Simulation summary

Compound; Space group; System; Functional; Remark; Result
O1-NiO2; P-3m1, trigonal; V_Ni[0] defect, periodic cell with 27 atoms; WC; -; theoretical energy separation between the highest filled and lowest empty states 0.000 eV
ordered CdSe0.75Te0.25; Pmm2, orthorhombic; Al_Cd defect (next to 4 Se), Al doping level: 25%; DFT (LDA); -; theoretical energy separation between the highest filled and lowest empty states 0.000 eV
B12AsP; R3m; neutral B vacancy (site 3 of 4), 56-atom cell; HSE06@PBE; -; "theoretical energy separation between the highest filled and lowest empty states 0.916 eV; net magnetic moment of the simulation cell (spin only) 1 Bohr magnetons; largest local magnetic moment (spin contribution) 0.056 Bohr magnetons"
Ge5Si9; C2, monoclinic; V_Ge[0] defect (site 2 of 3), periodic cell with 28 atoms; DFT-PBE; -; theoretical energy separation between the highest filled and lowest empty states 0.000 eV
ordered Hg0.5Zn0.5Te; R3m, rhombohedral; +2.4% in-plane biaxial strain, (0001)-oriented (pseudocubic {111}); DFT-PBE; -; theoretical energy separation between the highest filled and lowest empty states 0.044 eV
zinc blende InN; -; -; SCAN; -; theoretical energy separation between the highest filled and lowest empty states 0.000 eV
ordered MoSe0.5Te1.5; P3m1, trigonal; Se_Mo[0] defect (next to 3 Se and 3 Te), periodic cell with 24 atoms; r2SCAN+rVV10; -; theoretical energy separation between the highest filled and lowest empty states 0.018 eV
As2Ga3Sb; P3m1, trigonal; Si_Sb defect (site 2 of 2), 1 in every 6 substituted; DFT (LDA); -; theoretical energy separation between the highest filled and lowest empty states 0.000 eV
ordered Si0.5Ge0.25Sn0.25; Pm, monoclinic; Pb_Sn defect (next to 1 Ge and 3 Si), (010) biaxial strain ε = +1.5% (a {11-20} plane of the underlying hexagonal structure), substituted fraction 1/8; DFT-PBE; -; theoretical energy separation between the highest filled and lowest empty states 0.000 eV
calcite-type CMnO3; -; F_i[0] defect, periodic cell with 40 atoms; B3LYP; -; "theoretical energy separation between the highest filled and lowest empty states 2.945 eV; net magnetic moment of the simulation cell (spin only) 3 Bohr magnetons; largest local magnetic moment (spin contribution) 4.277 Bohr magnetons"
ordered GeS0.25Te0.75; Pm, monoclinic; Bi_Te defect (site 1 of 3), Bi doping level: 16.7%; DFT-PBE; -; theoretical energy separation between the highest filled and lowest empty states 0.000 eV
SSeW; P-6m2, hexagonal; Bi_Se defect (site 2 of 2), 1 in every 16 substituted; HSEsol; doubtful: a missing or small moment may come from starting with too little spin, or none; "theoretical energy separation between the highest filled and lowest empty states 0.000 eV; net magnetic moment of the simulation cell (spin only) 0.000 Bohr magnetons; largest local magnetic moment (spin contribution) 0.000 Bohr magnetons"